DFT results

1. amorphous oxide of In and Ga in the atomic ratio 1:5, Ga atom (bonded to 4 O at 1.80 to 1.87 Å), non-defective cell, melt-quench realization 5: HSE06 on r2SCAN geometries (remark: such values missed their lab check; a learned potential made the glass) quadrupole coupling C_Q of ⁷¹Ga -13.1 MHz
2. amorphous Ga2O3, Ga atom (bonded to 5 O; 2.14 Å from the defect) at an O vacancy (charge +2; the missing O was bonded to 3 Ga; nearest metals Ga at 1.8 Å, Ga at 2.1 Å, Ga at 2.4 Å, Ga at 2.8 Å and Ga at 3.3 Å): LAK on r2SCAN geometries (remark: such values missed their lab check; a learned potential made the glass; the structure isn't a minimum in HSE06; includes a lasting rearrangement of the glass) quadrupole coupling C_Q of ⁷¹Ga 12.6 MHz
3. amorphous oxide of Ga and Zn in the atomic ratio 5:1, Ga atom (bonded to 5 O; 3.92 Å from the defect) at an O vacancy holding two H (charge +2; as one H on metal and a hydroxyl; the missing O was bonded to 3 Ga; nearest metals Ga at 1.9 Å, Ga at 2.0 Å, Ga at 2.1 Å, Zn at 3.0 Å and Ga at 3.1 Å): HSE06 on r2SCAN geometries (remark: such values missed their lab check; a learned potential made the glass) quadrupole coupling C_Q of ⁷¹Ga -17.7 MHz
4. amorphous oxide of Ga and Zn in the atomic ratio 1:1, Ga atom (neighbours O at 1.86, 1.87, 1.88, 2.09 and 2.15 Å; nearest metal Zn at 2.90 Å; 2.61 Å from the defect) at interstitial H (charge +1; as a hydroxyl; nearest metals Ga at 2.4 Å, Zn at 2.6 Å, Zn at 2.6 Å, Ga at 2.6 Å and Zn at 2.7 Å): HSE06 on r2SCAN geometries (remark: such values missed their lab check; a learned potential made the glass) quadrupole coupling C_Q of ⁷¹Ga 20.5 MHz, field-gradient asymmetry η 0.14
5. a-In–Ga–Zn–O with cation ratio In:Ga:Zn = 1:4:1, Ga atom (bonded to 4 O; 3.79 Å from the defect) at interstitial H (charge -1; as H on metal; nearest metals In at 1.8 Å, In at 3.0 Å, Ga at 3.1 Å, Ga at 3.2 Å and Ga at 3.2 Å): LAK on r2SCAN geometries (remark: such values missed their lab check; a learned potential made the glass; usually not the lowest form at this charge; includes a lasting rearrangement of the glass; the sign means little, as η is near 1) quadrupole coupling C_Q of ⁷¹Ga 19.5 MHz
6. amorphous oxide of Ga and Zn in the atomic ratio 2:1, Ga atom (bonded to 4 O; 2.96 Å from the defect) at an O vacancy holding one H (charge +1; as H on metal; the missing O was bonded to 3 Ga; nearest metals Ga at 1.7 Å, Ga at 2.1 Å, Ga at 3.0 Å, Ga at 3.0 Å and Zn at 3.1 Å): LAK on r2SCAN geometries (remark: such values missed their lab check; a learned potential made the glass) quadrupole coupling C_Q of ⁷¹Ga 26.2 MHz